When NH$_3$-covered Si-terminated NbSi$_2$(10$\bar{1}$2) (in-plane cell area 1.53 nm²) is calculated with rev-vdW-DF2 (remark: the surface itself rearranges; at best metastable in rev-vdW-DF2), the work function (4.6 per nm²) is 2.49 eV and the mean Bader charge per adsorbate (4.6 per nm²) is -0.05 e.

We ran ωB97M-V//ωB97X-D3(BJ) on the homogeneous gas reaction in which BBr$_3$ and SiH$_2$Cl$_2$ swap ligands to yield BBr$_2$Cl and SiH$_2$BrCl and found that its Eckart tunneling factor at the highest transition state (100 °C) is 1, its Eckart tunneling factor at the highest transition state (200 °C) is 1, its Eckart tunneling factor at the highest transition state (300 °C) is 1 and its Eckart tunneling factor at the highest transition state (400 °C) is 1.

We ran HISS on an O vacancy near the interface of amorphous Al2O3 on amorphous InGaZnO4 (2.4 Å into the amorphous InGaZnO4 from interface 1) (remark: one site in one model; one charge is only metastable; the glass itself may hold the carrier; a nearby site is lower; a lower state of another sort isn't counted; a lower structure may be missing; the same calculation in HSE06 missed its lab check) and found that its transition level above valence band of amorphous InGaZnO4 (+2/+1) is 3.58 eV.

When an O atom (bonded to 1 In and 2 Ga; 3.18 Å from the defect) at an O vacancy (charge 0; the missing O was bonded to 3 In; nearest metals In at 1.7 Å, In at 2.1 Å, In at 2.4 Å, Ga at 2.9 Å and Ga at 3.5 Å) in a-InGaZnO$_4$ model prepared by cooling at 3 K/ps is calculated with HSE06 on r2SCAN geometries (remark: such values missed their lab check; a learned potential made the glass), the quadrupole coupling C_Q of ¹⁷O is 5.15 MHz.

When Sc$_2$Ir in Fd$\bar{3}$m (structure optimized with r2SCAN) is calculated with LAK + Boltzmann transport with a constant mean free path (remark: the same calculation in r2SCAN missed its lab check), the ordinary weak-field Hall coefficient at 295 K (negative if electron-like) is -2.79 ×10⁻¹⁰ m³/C.

When Pt$_2$Ga in Pmma (crystal structure from r²SCAN, cell edges b, c, a in order of increasing length) is calculated with r2SCAN + Boltzmann transport with a constant mean free path (remark: not checked against measurements), the transverse orbital magnetoresistance Δρ/ρ (averaged over three axes, with field times mean free path at 100 T nm) is 2.6 %, the transverse orbital magnetoresistance Δρ/ρ (averaged over three axes, with field times mean free path at 1000 T nm) is 74 %, the longitudinal orbital magnetoresistance Δρ/ρ (averaged over three axes, with field times mean free path at 100 T nm) is 0.81 % and the longitudinal orbital magnetoresistance Δρ/ρ (averaged over three axes, with field times mean free path at 1000 T nm) is 9.1 %.

When bond cleavage in isolated Al(OH)$_3$⁻ giving Al(OH)$_2$⁻ + OH is calculated with ωB97M-V//ωB97X-D3(BJ) (remark: not checked against measurements; the ion is at best metastable), the dissociation energy at 0 K is 3.99 eV.

We ran PBE0-D3(BJ)//ωB97X-D3(BJ) on the gas-phase dissociative ionization e⁻ + Mo(CO)5(PMe3) → Mo(CO)5⁺ + PMe3 + 2 e⁻ (remark: not checked against measurements) and found that its thermochemical threshold energy at 0 K is 10.37 eV.

We ran PBEsol + Boltzmann transport with a constant mean free path on TaH$_2$ in Fm$\bar{3}$m (structure optimized with r2SCAN) (remark: the same calculation in r2SCAN missed its lab check) and found that its apparent carrier density from the size of the mean Hall coefficient at 295 K is 3.63 ×10²² cm⁻³ and its Hall mobility at 295 K per nm of mean free path is 2.38 cm²/(V s).

We ran vdW-DF2 on benzene adsorbed on bare RuO2(110) (coverage 0.85 per nm², intact) (remark: the same calculation in r2SCAN+rVV10 missed its lab check) and found that its adsorption energy (negative if bound) is -0.03 eV.

We ran rev-vdW-DF2 on an adlayer of CHC on Si-terminated PtSi(011) (axes b < a < c) (in-plane cell area 1.58 nm²) and found that its work function (6.3 per nm²) is 3.73 eV and its mean Bader charge per adsorbate (6.3 per nm²) is -0.77 e.

When a substitutional As impurity at the N site (AsN) in GaN (lowest formation energy configuration for each q) is calculated with DD-r2SCAN (remark: not checked against measurements), the relaxation volume (charge 0) is 17.0 Å³, the slope of the formation energy with tensile biaxial strain in the (001) plane (charge 0) is -326 meV/% and the slope of the formation energy with tensile strain under uniaxial stress along [100] (charge 0) is -110 meV/%.